Ti₂Fe₂CoIrGa₂ in P4̄m2 by r2SCAN -> volume 12.6 Å³ per atom
Sr₃Pd₂Ga₂ in Pbcm by r2SCAN -> average atomic basin volume of strontium from Bader analysis 21.1 Å³, average atomic basin volume of palladium from Bader analysis 28.7 Å³, average atomic basin volume of gallium from Bader analysis 29.5 Å³
MnAg₄Au₃ in C2/m by r2SCAN -> formation energy from the elements -0.06 eV atom⁻¹
Ba2HfTiS6 in R-3m by r2SCAN -> electron effective mass mn* (density of states) 0.28 mₑ, electron effective density of states (Nc) at 300 K 3.7e+18 cm⁻³, energy offset of the second conduction band from the first 0.46 eV, mh 0.76 mₑ, effective hole mass for density of states calculations 0.77 mₑ, effective density of states in the valence band at 300 K 1.7e+19 cm⁻³